LiErS2 (No. 166)
functional: MS-PBEl
maximum spin magnetic moment on a single atom: 2.855 μ_B

WCr (No. 221)
functional: r²SCAN
a: 3.011 Å

Pd6Zn2B (Fm-3m)
functional: PBEsol
DOS within ~0.2 eV of EF: 0.531 states/eV per atom
Hill-averaged shear modulus GH: 52.49 GPa
VRH Young's modulus: 143.6 GPa
C11: 229.0 GPa
C12: 156.6 GPa
C44: 67.35 GPa

MgTiGa2 (P4/mmm), neutral Ti-on-Ga antisite, 32-atom cell
functional: r²SCAN-L
DOS within ~0.4 eV of EF: 0.484 states/eV per atom

ScBN2 (No. 12), (001) surface, 9.8 Å film
functional: r²SCAN
VBM depth below vacuum: 4.8 eV

Nb2CoAl3, (10-10) thin film, about 13 Å thick (on the ordered crystal's own axes), with Ru for the outermost Al
functional: optB88-vdW
vacuum work function: 4.6 eV

Ag9Cu (No. 10)
functional: PBEsol
V/N: 16 Å3/atom

CrNi14Ga (No. 123), Va_Ni^0 center (site 2 of 5), 32-atom cell
functional: PBEsol
DOS within ~0.4 eV of EF: 1.414 states/eV per atom
spin polarization near EF: -26.64 %
M_tot per cell: 11.46 μ_B
maximum spin magnetic moment on a single atom: 0.796 μ_B